Computed values

| compound | symmetry | method | result |
|---|---|---|---|
| Sr₃YCr₂O₈ | P1, no. 1 | r2SCAN+U | shear modulus 82.8 GPa; Young's modulus 207 GPa; Poisson ratio 0.25; density 5.40 g/cm³; hydrostatic bulk modulus 139 GPa; universal anisotropy index 0.07 |
| Tl₂Fe₂O₇ | R3̄m, no. 166 | r2SCAN+U | electrons per atom (filled shells, O 2p) 4.9; band centre from the Fermi level (filled shells, O 2p) -3.24 eV |
| C₁₀H₁₄Cl₂N₈O₃ | P1̄, no. 2 | r2SCAN+rVV10 | electrons per atom (filled shells, N 2p) 3.8; band centre from the valence band top (filled shells, N 2p) -4.68 eV; electrons per atom (filled shells, Cl 3p) 5.0; band centre from the valence band top (filled shells, Cl 3p) -3.09 eV |
| BaMg₂V₂O₈ | R3̄, no. 148 | r2SCAN + spin-orbit coupling | r2SCAN gap with the coupling 4.06 eV |
| SrRh₃Si₂ | Imma, no. 74 | r²SCAN | unscreened plasma energy of free electrons 4.14 eV; least unscreened plasma energy over polarisations 2.11 eV; lowest plasmon 16.91 eV; plasmonic quality −ε1/ε2 at 633 nm 0.02; sunlight absorbed by an opaque piece 45 %; daylight through a 10 nm film 29 % |
| RhBr2Cl | Fddd | r2SCAN+rVV10 | nearest neighbours (Rh–Cl) 2.36 Å; nearest neighbours (Rh–Br) 2.47 Å |
| CuS₂ | Pa3̄, no. 205 | r²SCAN | states at the Fermi level per eV per atom of its element (Cu 3d) 0.46; states at the Fermi level per eV per atom of its element (S 3p) 0.45 |
| Ti₂SnC MAX phase | P6₃/mmc, no. 194 | r²SCAN | permittivity at 633 nm (ε1) 6.0; permittivity at 633 nm (ε2) 18 |